H-decorated V_O near the interface of SiO2 on the polar faces of 4H-polytype SiC, d = 0.7 Å into a-SiO2 from interface 2, 4H-SiC(000-1) C face / a-SiO2 by HSE (remark: one site in one model; shallow levels aren't counted) => stable charge with the Fermi level at the VBM of 4H-SiC 1 e, stable charge with the Fermi level at the CBM of 4H-SiC -1 e